Simulation summary

A neutral Ge-site vacancy ($\mathrm{V_{Ge}}$) in SnGeSi$_{2}$O$_{8}$ (P2/m, No. 10) (48-atom supercell, elemental reference states) was studied in N12 (remark: doubtful: it includes the strain energy of another functional's geometry), where its formation energy E$_{f}$ equals 11.6 eV.